## Y₂Ta₂C₃ (space group C2/m)
DFT-r2SCAN results
C11: 322 GPa
C12: 102 GPa
C13: 80.0 GPa
C22: 285 GPa
C23: 80.1 GPa
C33: 281 GPa

## Y₄MnS₇ (space group Cm)
DFT-r2SCAN results
C11: 123 GPa
C12: 44.5 GPa
C13: 56.1 GPa
C22: 161 GPa
C23: 46.5 GPa
C33: 121 GPa

## Y₄Sc₂C₃S₃ (space group C2/c)
DFT-r2SCAN results
C11: 225 GPa
C12: 64.4 GPa
C13: 53.1 GPa
C22: 226 GPa
C23: 52.4 GPa
C33: 242 GPa

## BaCu₃O₄ (space group Cmmm)
DFT-r2SCAN results
C44: 16.7 GPa
C55: 20.2 GPa
C66: 59.9 GPa

## HgGaCl₃ (space group P2₁)
r²SCAN+rVV10 results
C44: 7.3 GPa
C55: 12.3 GPa
C66: 8.4 GPa
C15: 14.8 GPa
C25: -2.5 GPa
C35: 1.7 GPa

## Zn(BF₄)₂ (space group C2/c)
r²SCAN+rVV10 results
C44: 10.5 GPa
C55: 14.7 GPa
C66: 6.9 GPa
C15: -12.2 GPa
C25: -2.1 GPa
C35: 0.7 GPa

## WOF3 (space group P212121)
r²SCAN+U results
C11: 40.2 GPa
C12: 28.0 GPa
C13: 18.5 GPa
C22: 92.4 GPa
C23: 32.2 GPa
C33: 74.9 GPa

## Ca₆AuIn₅ (space group Cmmm)
DFT-r2SCAN results
C11: 77.8 GPa
C12: 10.1 GPa
C13: 34.9 GPa
C22: 78.8 GPa
C23: 31.5 GPa
C33: 51.8 GPa

## ordered Hf₀.₅Ti₀.₅Te₂ (space group P2/m)
r²SCAN+rVV10 results
C44: 14.9 GPa
C55: 14.7 GPa
C66: 31.5 GPa
C15: 5.2 GPa
C25: -5.0 GPa
C35: 0.1 GPa

## cubic RbClO₄ (space group F-43m)
DFT-r2SCAN results
C11: 29.9 GPa
C12: 9.3 GPa
C44: 8.1 GPa

## TaAgAu2 (space group P4/mmm)
DFT-r2SCAN results
C11: 218 GPa
C12: 114 GPa
C13: 138 GPa
C33: 190 GPa
C44: 67.0 GPa
C66: 32.1 GPa

## Sr₂ScInSe₅ (space group Cmc2₁)
r²SCAN+rVV10 results
C11: 99.2 GPa
C12: 23.0 GPa
C13: 31.2 GPa
C22: 65.8 GPa
C23: 32.9 GPa
C33: 69.7 GPa

## Nb₃Rh₂Pd (space group P4/mmm)
DFT-r2SCAN results
C11: 379 GPa
C12: 124 GPa
C13: 158 GPa
C33: 376 GPa
C44: 109 GPa
C66: 23.8 GPa

## WRh₆Sb (space group P4/mmm)
DFT-r2SCAN results
C11: 420 GPa
C12: 189 GPa
C13: 175 GPa
C33: 381 GPa
C44: 135 GPa
C66: 179 GPa

## orthorhombic TeF₆
r²SCAN+rVV10 results
C44: 8.7 GPa
C55: 7.2 GPa
C66: 7.7 GPa

## Cs₂NaIrH₆ (space group P-3m1)
DFT-r2SCAN results
C11: 25.9 GPa
C12: 9.5 GPa
C13: -2.0 GPa
C33: 48.7 GPa
C44: 3.2 GPa
C14: 0.2 GPa

## CaIrZnGe (space group R3m)
DFT-r2SCAN results
C11: 176 GPa
C12: 104 GPa
C13: 35.6 GPa
C33: 96.0 GPa
C44: 27.6 GPa
C14: -3.4 GPa

## C₃H₄N₃ORbS₃ (space group P-1)
r²SCAN+rVV10 results
C44: 7.9 GPa
C55: 12.9 GPa
C66: 5.4 GPa
C14: 1.0 GPa
C15: 2.4 GPa
C16: -1.3 GPa

## Ba₆Sb₂AsN (space group P2₁/c)
r²SCAN+rVV10 results
C46: 2.3 GPa

## La₂PdCu₃P₄ (space group P-4m2)
DFT-r2SCAN results
C11: 157 GPa
C12: 87.1 GPa
C13: 99.6 GPa
C33: 168 GPa
C44: 61.8 GPa
C66: 28.0 GPa

## ordered Sn₀.₅Ge₀.₅Te (space group Pnma)
r²SCAN+rVV10 results
remark: elastically unstable
C44: -11.3 GPa
C55: -5.1 GPa
C66: 14.9 GPa

## C11H9ClN2 (space group P-1)
r²SCAN+rVV10 results
C45: -1.1 GPa
C46: -0.4 GPa
C56: -1.0 GPa

## Fe3Cu (space group Cmmm)
DFT-r2SCAN results
C44: 25.8 GPa
C55: 112 GPa
C66: 119 GPa

## C20H40N4P2 (space group P-1)
r²SCAN+rVV10 results
C24: 0.1 GPa
C25: -1.3 GPa
C26: -1.4 GPa
C34: -3.0 GPa
C35: -0.6 GPa
C36: 0.2 GPa

## Y5Sn2Si2 (space group Cmce)
DFT-r2SCAN results
C11: 148 GPa
C12: 30.7 GPa
C13: 30.2 GPa
C22: 119 GPa
C23: 33.3 GPa
C33: 120 GPa

## SrAu2SnSe4 (space group I222)
r²SCAN+rVV10 results
C11: 69.4 GPa
C12: 17.1 GPa
C13: 30.9 GPa
C22: 47.4 GPa
C23: 21.9 GPa
C33: 32.6 GPa

## SbAsTe₃ (space group C2/m)
r²SCAN+rVV10 results
C44: 33.8 GPa
C55: 16.6 GPa
C66: 9.8 GPa
C15: -6.5 GPa
C25: 9.5 GPa
C35: 0.2 GPa

## Sc₃Cu₄Ge₄ (space group Immm)
DFT-r2SCAN results
C44: 63.3 GPa
C55: 66.3 GPa
C66: 89.3 GPa

## MnPtIrO₆ (space group P-31c)
r²SCAN+U results
C11: 248 GPa
C12: 93.2 GPa
C13: 62.2 GPa
C33: 114 GPa
C44: 53.5 GPa
C15: -25.9 GPa

## Ta₃Mo₂Pt (space group P4/mmm)
DFT-r2SCAN results
C11: 399 GPa
C12: 189 GPa
C13: 153 GPa
C33: 418 GPa
C44: 63.1 GPa
C66: 64.5 GPa

## MnZrV₂O₆ (space group P1)
r²SCAN+U results
C11: 303 GPa
C12: 166 GPa
C13: 126 GPa
C22: 305 GPa
C23: 129 GPa
C33: 241 GPa

## SrCa3Zn (space group Cm)
DFT-r2SCAN results
C44: 15.2 GPa
C55: 8.0 GPa
C66: 14.5 GPa
C15: -2.2 GPa
C25: 0.4 GPa
C35: 0.8 GPa